[r²SCAN with spin–orbit coupling] SiSe [Cmc21]: r2SCAN-calculated gap including spin-orbit effects = 0.62 eV